DFT results

1. freestanding (110)-oriented cubic Fm-3m ZrO2 thin film with a thickness of 3 cation layers, adsorbate-free, no symmetry breaking allowed: HSE06 on r2SCAN+rVV10 geometries (remark: not checked against measurements; keeps its phase only while its symmetry is held; the k-mesh can miss a band edge) ionisation potential averaged over the two faces 5.09 eV, mean of the top- and bottom-surface EAs 1.50 eV, calculated bandgap energy (counting any surface states) 3.59 eV
2. free-standing HfO2 slab (parent phase: polar orthorhombic Pca21, orientation: (011), cation layers: 8), polar axis along c, 3 O per surface replaced by 2 F each, per 37 Å² cell: one-shot HSE06 on r2SCAN+rVV10 orbitals and geometries (remark: not checked against measurements; the k-mesh can miss a band edge) ionization energy I at the face with positive polarization charge 9.04 eV, IP (P⁻ surface) 10.19 eV, EA of the positively polarized surface 3.20 eV, P− surface electron affinity 4.35 eV, calculated bandgap energy (counting any surface states) 5.84 eV